We ran PBE on Al8AsP3Sb4 (R3m) (under uniaxial strain of +1% in the [11-20] direction) (remark: doubtful: it includes the strain energy of another functional's geometry) and found that its energy relative to the unstrained cell is -1.048 meV/atom. We ran GFN1-xTB (tight binding) on ordered Sn0.25Si0.75C (P3m1) (-1.5% isotropic strain within the (0001) plane) and found that its energy relative to the unstrained cell is 8.417 meV/atom and its mean in-plane stress, positive in tension is -7.826 GPa. When BiNa6O8Sb (P2) (-4.5% biaxial strain in (100), no Poisson relaxation) is calculated with PBEsol, the energy relative to the unstrained cell is 29.56 meV/atom and the mean in-plane stress, positive in tension is -8.858 GPa. When Cu2ZnSnSe4 (I-42m) (-1.2% biaxial strain in the (001) plane) is calculated with PET-OMat-S+D3(BJ) (machine-learned potential), the energy relative to the unstrained cell is 1.404 meV/atom and the mean in-plane stress, positive in tension is -0.821 GPa. When Sr2CrReO6 (strontium chromium rhenium oxide) (Fm-3m) (-3.6% biaxial strain in (111), no Poisson relaxation) is calculated with SevenNet-0 (machine-learned potential), the energy relative to the unstrained cell is 37.19 meV/atom and the mean in-plane stress, positive in tension is -14.69 GPa. When CoFe2MnNi8 (Pmm2) (under uniaxial strain of +1.2% in the [010] direction) is calculated with MEAM (force field), the energy relative to the unstrained cell is 0.862 meV/atom and the uniaxial stress, positive in tension is 2.051 GPa. When InN3Sc2 (I4/mmm) (ε = -2.25% along [001], all other strain components zero) is calculated with SevenNet-0 (machine-learned potential), the energy relative to the unstrained cell is 6.671 meV/atom and the uniaxial stress, positive in tension is -8.251 GPa. We ran CHGNet 0.3.0 (machine-learned potential) on Ba3O9Ti2Zr (P4mm) (-3.6% isotropic strain within the (001) plane) and found that its energy relative to the unstrained cell is 14.32 meV/atom and its mean in-plane stress, positive in tension is -2.994 GPa.